LiMnPtGe [#216] was studied in DFT (r2SCAN), where its volumetric mass density equals 9.65 g cm⁻³, its E_coh equals 4.17 eV per atom and its total density of states (TDOS) at E_F equals 0.211 per eV per atom. TiFe3N [P4/mmm] was studied in DFT (r2SCAN), where its volumetric mass density equals 6.77 g cm⁻³, its E_coh equals 5.33 eV per atom and its total density of states (TDOS) at E_F equals 0.452 per eV per atom. In experiments on VO (rock salt, Fm-3m), the density is 5.55 g/cm³ (298.15 K, highly defective lattice, about 15% below X-ray density, pyknometry). vanadium monoxide (VO) [#156] was studied in r2SCAN+U+rVV10, where its volumetric mass density equals 5.47 g cm⁻³ and its energy above the lowest-energy combination of other phases equals 105 meV atom⁻¹. Within DFT (r2SCAN), MnVO4·H2O [#15] is found to have a volumetric mass density of 3.12 g cm⁻³, an energy above the lowest-energy combination of other phases of -9 meV atom⁻¹ and an E_coh of 4.90 eV per atom. Within r2SCAN+rVV10, sodium lanthanum titanate (NaLaTi2O6) [#155] is found to have a volumetric mass density of 5.14 g cm⁻³, an energy above the lowest-energy combination of other phases of -5 meV atom⁻¹ and an E_coh of 6.60 eV per atom. NaCoN [#63] was studied in DFT (r2SCAN), where its volumetric mass density equals 2.93 g cm⁻³ and its E_coh equals 3.41 eV per atom. Within r2SCAN+rVV10, ordered NiSeBr0.5Cl0.5 [#25] is found to have a volumetric mass density of 5.38 g cm⁻³, an energy above the lowest-energy combination of other phases of 109 meV atom⁻¹, an E_coh of 3.52 eV per atom and a total density of states (TDOS) at E_F of 0.35 per eV per atom. LiBaBi [#187] was studied in r2SCAN+rVV10, where its volumetric mass density equals 5.88 g cm⁻³, its energy above the lowest-energy combination of other phases equals 57 meV atom⁻¹ and its E_coh equals 3.10 eV per atom. Within DFT (r2SCAN), KCuPdSe5 [#11] is found to have a volumetric mass density of 5.03 g cm⁻³, an energy above the lowest-energy combination of other phases of -20 meV atom⁻¹ and an E_coh of 3.18 eV per atom. CuF4 [#64] was studied in DFT (r2SCAN), where its volumetric mass density equals 3.93 g cm⁻³, its E_coh equals 2.63 eV per atom and its total density of states (TDOS) at E_F equals 0.514 per eV per atom. Within DFT (r2SCAN), IrAl2 [#139] is found to have a volumetric mass density of 9.63 g cm⁻³, an E_coh of 5.53 eV per atom and a total density of states (TDOS) at E_F of 0.293 per eV per atom. Within DFT (r2SCAN), ordered Cs0.25K0.75Br [#187] is found to have a volumetric mass density of 2.38 g cm⁻³, an energy above the lowest-energy combination of other phases of 91 meV atom⁻¹ and an E_coh of 2.98 eV per atom. KFeGeO4 [#173] was studied in r2SCAN+U, where its volumetric mass density equals 3.35 g cm⁻³. Within DFT (r2SCAN), SrGa2H2 [P-3m1] is found to have a volumetric mass density of 4.86 g cm⁻³, an energy above the lowest-energy combination of other phases of -77 meV atom⁻¹, an E_coh of 2.94 eV per atom and a total density of states (TDOS) at E_F of 0.03 per eV per atom. Ba5FeCr2O8 [#47] was studied in r2SCAN+U, where its volumetric mass density equals 5.95 g cm⁻³ and its energy above the lowest-energy combination of other phases equals 70 meV atom⁻¹. Cs5GdTe4 [Pmmn] was studied in DFT-PBE, where its volumetric mass density equals 3.58 g cm⁻³, its energy above the lowest-energy combination of other phases equals 38 meV atom⁻¹ and its E_coh equals 2.85 eV per atom. Within r2SCAN+U, Li3MnCl6 [#12] is found to have a volumetric mass density of 2.36 g cm⁻³ and an energy above the lowest-energy combination of other phases of 50 meV atom⁻¹. Zr2O [Pnnm] was studied in DFT (r2SCAN), where its volumetric mass density equals 6.92 g cm⁻³, its E_coh equals 6.70 eV per atom and its total density of states (TDOS) at E_F equals 0.387 per eV per atom. half-Heusler LiAlSi was studied in DFT (r2SCAN), where its volumetric mass density equals 1.99 g cm⁻³, its energy above the lowest-energy combination of other phases equals -102 meV atom⁻¹ and its E_coh equals 3.53 eV per atom. Within DFT-PBE, Ba2UO2(PO4)2 [#12] is found to have a volumetric mass density of 4.98 g cm⁻³, an energy above the lowest-energy combination of other phases of 7 meV atom⁻¹ and an E_coh of 6.08 eV per atom. Within r2SCAN+rVV10, Ti4NiBe [#65] is found to have a volumetric mass density of 4.98 g cm⁻³, an energy above the lowest-energy combination of other phases of 49 meV atom⁻¹, an E_coh of 4.90 eV per atom and a total density of states (TDOS) at E_F of 0.62 per eV per atom. Within DFT (r2SCAN), HfTiCN [R3m] is found to have a volumetric mass density of 9.55 g cm⁻³, an E_coh of 7.35 eV per atom and a total density of states (TDOS) at E_F of 0.30 per eV per atom. Cs2K4S3 [#182] was studied in DFT (r2SCAN), where its volumetric mass density equals 3.00 g cm⁻³, its energy above the lowest-energy combination of other phases equals 64 meV atom⁻¹ and its E_coh equals 2.72 eV per atom. Within DFT (r2SCAN), NaZnGa [#74] is found to have a volumetric mass density of 4.67 g cm⁻³, an E_coh of 1.89 eV per atom and a total density of states (TDOS) at E_F of 0.30 per eV per atom. As measured, Ag2FeSiS4 (monoclinic) has a density of 4.242 g/cm³ (single crystal, calculated from X-ray cell). Ag2FeSiS4 [#7] was studied in r2SCAN+rVV10, where its volumetric mass density equals 4.33 g cm⁻³, its energy above the lowest-energy combination of other phases equals 9 meV atom⁻¹ and its E_coh equals 4.04 eV per atom. Within DFT (r2SCAN), Cs2TlInF6 [#225] is found to have a volumetric mass density of 5.49 g cm⁻³, an energy above the lowest-energy combination of other phases of -8 meV atom⁻¹ and an E_coh of 3.88 eV per atom. EuSi(PO4)2 [#148] was studied in DFT (r2SCAN), where its volumetric mass density equals 4.61 g cm⁻³, its energy above the lowest-energy combination of other phases equals 65 meV atom⁻¹ and its E_coh equals 5.78 eV per atom. Experiment gives Bi (rhombohedral, R-3m) a density of 9.8 g/cm³ (298 K) and a cohesive energy of 2.18 eV per atom. Within r2SCAN+rVV10, bismuth-II is found to have a volumetric mass density of 10.47 g cm⁻³, an energy above the lowest-energy combination of other phases of 66 meV atom⁻¹, an E_coh of 2.48 eV per atom and a total density of states (TDOS) at E_F of 0.51 per eV per atom. Within r2SCAN+D4, BiAsI5Cl [#2] is found to have a volumetric mass density of 4.94 g cm⁻³. NaB4CN3 [#63] was studied in DFT (r2SCAN), where its volumetric mass density equals 1.92 g cm⁻³, its energy above the lowest-energy combination of other phases equals 16 meV atom⁻¹ and its E_coh equals 6.29 eV per atom. Within DFT (r2SCAN), U2Sb [#62] is found to have a volumetric mass density of 13.11 g cm⁻³, an energy above the lowest-energy combination of other phases of 126 meV atom⁻¹, an E_coh of 4.85 eV per atom and a total density of states (TDOS) at E_F of 1.24 per eV per atom. PbPtTe [#29] was studied in r2SCAN+rVV10, where its volumetric mass density equals 12.07 g cm⁻³, its energy above the lowest-energy combination of other phases equals 5 meV atom⁻¹, its E_coh equals 4.32 eV per atom and its total density of states (TDOS) at E_F equals 0.16 per eV per atom.